PBEsol predicts that Mn₂IrNi₃Ga₂ (No. 115) has a single-crystal elastic constant C11 of 267.2 GPa, a single-crystal elastic constant C12 of 120.2 GPa, a single-crystal elastic constant C13 of 184.2 GPa, a single-crystal elastic constant C33 of 241.0 GPa, a single-crystal elastic constant C44 of 119.6 GPa and a Poisson's ratio from the Hill-averaged bulk and shear moduli of 0.333.

MACE-MPA-0 (machine-learned potential) predicts that Ag₃PrBi₂ (No. 164) has a single-crystal elastic constant C11 of 88.03 GPa, a single-crystal elastic constant C12 of 50.39 GPa, a single-crystal elastic constant C13 of 38.65 GPa, a single-crystal elastic constant C33 of 79.40 GPa and a single-crystal elastic constant C44 of 4.37 GPa.

PET-OMat-S (machine-learned potential) predicts that Ca₅Mn₅O₁₃ (No. 83) (remark: not the ground state) has a single-crystal elastic constant C11 of 156.3 GPa, a single-crystal elastic constant C12 of 81.63 GPa, a single-crystal elastic constant C13 of 94.06 GPa, a single-crystal elastic constant C33 of 218.5 GPa and a single-crystal elastic constant C44 of 70.11 GPa.

r2SCAN gives Y₃Co₇Ni₂ (No. 166) (remark: doubtful) a single-crystal elastic constant C11 of 136.0 GPa, a single-crystal elastic constant C12 of 129.7 GPa, a single-crystal elastic constant C13 of 103.4 GPa, a single-crystal elastic constant C33 of 189.0 GPa and a single-crystal elastic constant C44 of -30.91 GPa.

SevenNet-0 (machine-learned potential) predicts that WZnAl₂ (No. 119) has a single-crystal elastic constant C11 of 167.4 GPa, a single-crystal elastic constant C12 of 192.3 GPa, a single-crystal elastic constant C13 of 149.8 GPa, a single-crystal elastic constant C33 of 265.6 GPa and a single-crystal elastic constant C44 of 50.15 GPa.

MACE-MPA-0 (machine-learned potential) gives ThCu₂As₂ (No. 164) (remark: doubtful: the cell is unstable against strain in DFT) a single-crystal elastic constant C11 of 155.1 GPa, a single-crystal elastic constant C12 of 53.65 GPa, a single-crystal elastic constant C13 of 59.22 GPa, a single-crystal elastic constant C33 of 162.8 GPa and a single-crystal elastic constant C44 of -10.24 GPa.

SevenNet-l3i5 (machine-learned potential) predicts that Fe3In (Fm-3m) has a single-crystal elastic constant C11 of 148.3 GPa, a single-crystal elastic constant C12 of 150.4 GPa and a single-crystal elastic constant C44 of 30.44 GPa.

WC predicts that scandium aluminate (ScAlO₃) (No. 167) (remark: doubtful: the cell is unstable against strain in DFT) has a single-crystal elastic constant C11 of 161.6 GPa, a single-crystal elastic constant C12 of 436.1 GPa, a single-crystal elastic constant C13 of 89.64 GPa, a single-crystal elastic constant C33 of 316.6 GPa and a single-crystal elastic constant C44 of 110.2 GPa.

PET-MAD-S 1.6 (machine-learned potential) gives CsIF₂ (No. 166) a single-crystal elastic constant C11 of 20.67 GPa, a single-crystal elastic constant C12 of 9.48 GPa, a single-crystal elastic constant C13 of 10.42 GPa, a single-crystal elastic constant C33 of 17.56 GPa and a single-crystal elastic constant C44 of -1.74 GPa.

r2SCAN gives InGa₂ (No. 139) a single-crystal elastic constant C11 of 50.02 GPa, a single-crystal elastic constant C12 of 56.26 GPa, a single-crystal elastic constant C13 of 50.56 GPa, a single-crystal elastic constant C33 of 46.31 GPa and a single-crystal elastic constant C44 of 2.86 GPa.

r2SCAN predicts that PtAl₃ (No. 194) (remark: doubtful: the cell is unstable against strain in DFT) has a single-crystal elastic constant C11 of 75.41 GPa, a single-crystal elastic constant C12 of 242.7 GPa, a single-crystal elastic constant C13 of 75.72 GPa, a single-crystal elastic constant C33 of 307.5 GPa and a single-crystal elastic constant C44 of 47.02 GPa.

PBEsol predicts that γ-uranium (remark: doubtful: the cell is unstable against strain in DFT) has a single-crystal elastic constant C11 of 116.6 GPa, a single-crystal elastic constant C12 of 177.7 GPa and a single-crystal elastic constant C44 of 46.92 GPa.